Simulation summary

- AgZnAlF6 in No. 163, for T = 300 K: r²SCAN lattice thermal conductivity within one 100 nm grain (a) 1.8 W/(m K), lattice thermal conductivity within one 100 nm grain (b) 1.8 W/(m K), lattice thermal conductivity within one 100 nm grain (c) 0.88 W/(m K)
- SrCa8As6 in No. 148, for T = 600 K: r2SCAN+rVV10 lattice thermal conductivity within one 100 nm grain (a) 0.92 W/(m K), lattice thermal conductivity within one 100 nm grain (b) 0.92 W/(m K), lattice thermal conductivity within one 100 nm grain (c) 1.1 W/(m K)
- Mg4ZrN4 in No. 2, for T = 300 K: r²SCAN lattice thermal conductivity within one 100 nm grain (a) 4.4 W/(m K), lattice thermal conductivity within one 100 nm grain (b) 4.6 W/(m K), lattice thermal conductivity within one 100 nm grain (c) 3.9 W/(m K)
- Ag2MgSnTe4 in No. 82, for T = 300 K: r2SCAN+rVV10 lattice thermal conductivity within one 100 nm grain (a) 0.69 W/(m K), lattice thermal conductivity within one 100 nm grain (b) 0.69 W/(m K), lattice thermal conductivity within one 100 nm grain (c) 0.61 W/(m K)
- CaMg2CrN4 in No. 31, for T = 300 K: r²SCAN lattice thermal conductivity within one 100 nm grain (a) 7.1 W/(m K), lattice thermal conductivity within one 100 nm grain (b) 4.3 W/(m K), lattice thermal conductivity within one 100 nm grain (c) 6.6 W/(m K)
- YSc(BO3)2 in R-3, at 300 K: r²SCAN lattice thermal conductivity within one 100 nm grain (a) 6.5 W/(m K), lattice thermal conductivity within one 100 nm grain (b) 6.5 W/(m K), lattice thermal conductivity within one 100 nm grain (c) 4.6 W/(m K)
- Na2CaVO(PO4)2 in No. 62, for T = 600 K: r2SCAN+U lattice thermal conductivity within one 100 nm grain (a) 1.5 W/(m K), lattice thermal conductivity within one 100 nm grain (b) 1.8 W/(m K), lattice thermal conductivity within one 100 nm grain (c) 1.4 W/(m K)
- Mg2Mn3O8 in No. 12, for T = 600 K: r2SCAN+U lattice thermal conductivity within one 100 nm grain (a) 4.5 W/(m K), lattice thermal conductivity within one 100 nm grain (b) 7.1 W/(m K), lattice thermal conductivity within one 100 nm grain (c) 7.8 W/(m K)
- MnHfSe4 in No. 10, for T = 600 K: r2SCAN+rVV10 lattice thermal conductivity within one 100 nm grain (a) 1.8 W/(m K), lattice thermal conductivity within one 100 nm grain (b) 3.3 W/(m K), lattice thermal conductivity within one 100 nm grain (c) 0.38 W/(m K)
- Sr3BiN in P63/mmc, at 600 K: r2SCAN+rVV10 lattice thermal conductivity within one 100 nm grain (a) 0.72 W/(m K), lattice thermal conductivity within one 100 nm grain (b) 0.72 W/(m K), lattice thermal conductivity within one 100 nm grain (c) 2.8 W/(m K)
- SiPN3 in No. 4, for T = 600 K: r²SCAN lattice thermal conductivity within one 100 nm grain (a) 20 W/(m K), lattice thermal conductivity within one 100 nm grain (b) 22 W/(m K), lattice thermal conductivity within one 100 nm grain (c) 22 W/(m K)
- Na2PtC2 in No. 164, for T = 600 K: r²SCAN lattice thermal conductivity within one 100 nm grain (a) 0.81 W/(m K), lattice thermal conductivity within one 100 nm grain (b) 0.81 W/(m K), lattice thermal conductivity within one 100 nm grain (c) 9.0 W/(m K)
- InAsS4 in No. 82, for T = 300 K: r2SCAN+rVV10 lattice thermal conductivity within one 100 nm grain (a) 1.5 W/(m K), lattice thermal conductivity within one 100 nm grain (b) 1.5 W/(m K), lattice thermal conductivity within one 100 nm grain (c) 2.3 W/(m K)
- MnInAlSe4 in I-4, at 300 K: r2SCAN+rVV10 lattice thermal conductivity within one 100 nm grain (a) 2.3 W/(m K), lattice thermal conductivity within one 100 nm grain (b) 2.3 W/(m K), lattice thermal conductivity within one 100 nm grain (c) 3.5 W/(m K)
- MgZnSnSe4 in No. 82, for T = 600 K: r2SCAN+rVV10 lattice thermal conductivity within one 100 nm grain (a) 1.5 W/(m K), lattice thermal conductivity within one 100 nm grain (b) 1.5 W/(m K), lattice thermal conductivity within one 100 nm grain (c) 1.7 W/(m K)
- Ti2S in No. 58, for T = 600 K: r²SCAN (remark: metallic, and in good metals electrons carry most of the heat; by PBEsol, their part is 8.7 W/(m K) at 300 K; the lattice part leaves out scattering by electrons, so may be too high) lattice thermal conductivity within one 100 nm grain (a) 3.3 W/(m K), lattice thermal conductivity within one 100 nm grain (b) 3.2 W/(m K), lattice thermal conductivity within one 100 nm grain (c) 6.9 W/(m K)
- LaOSe in No. 64, for T = 600 K: r²SCAN lattice thermal conductivity within one 100 nm grain (a) 0.67 W/(m K), lattice thermal conductivity within one 100 nm grain (b) 1.7 W/(m K), lattice thermal conductivity within one 100 nm grain (c) 1.6 W/(m K)
- Rb2TcF6 in No. 164, for T = 300 K: r²SCAN lattice thermal conductivity within one 100 nm grain (a) 1.1 W/(m K), lattice thermal conductivity within one 100 nm grain (b) 1.1 W/(m K), lattice thermal conductivity within one 100 nm grain (c) 0.93 W/(m K)
- CdSnSbP in No. 9, for T = 600 K: r2SCAN+rVV10 lattice thermal conductivity within one 100 nm grain (a) 1.5 W/(m K), lattice thermal conductivity within one 100 nm grain (b) 1.5 W/(m K), lattice thermal conductivity within one 100 nm grain (c) 1.4 W/(m K)
- double perovskite Sr2ScTaO6 in No. 14, for T = 600 K: r²SCAN lattice thermal conductivity within one 100 nm grain (a) 1.8 W/(m K), lattice thermal conductivity within one 100 nm grain (b) 1.9 W/(m K), lattice thermal conductivity within one 100 nm grain (c) 1.8 W/(m K)
- Ag2ZnGeS4 in Pmn21, at 300 K: r²SCAN lattice thermal conductivity within one 100 nm grain (a) 1.2 W/(m K), lattice thermal conductivity within one 100 nm grain (b) 0.59 W/(m K), lattice thermal conductivity within one 100 nm grain (c) 0.77 W/(m K)
- α-Dy2S3, for T = 600 K: r²SCAN lattice thermal conductivity within one 100 nm grain (a) 0.97 W/(m K), lattice thermal conductivity within one 100 nm grain (b) 1.7 W/(m K), lattice thermal conductivity within one 100 nm grain (c) 0.85 W/(m K)
- Mg2Cr3TiS8 in No. 166, for T = 600 K: r²SCAN lattice thermal conductivity within one 100 nm grain (a) 3.9 W/(m K), lattice thermal conductivity within one 100 nm grain (b) 3.9 W/(m K), lattice thermal conductivity within one 100 nm grain (c) 3.6 W/(m K)
- SrCrP2O7 in No. 14, for T = 300 K: r2SCAN+U lattice thermal conductivity within one 100 nm grain (a) 1.8 W/(m K), lattice thermal conductivity within one 100 nm grain (b) 2.1 W/(m K), lattice thermal conductivity within one 100 nm grain (c) 2.0 W/(m K)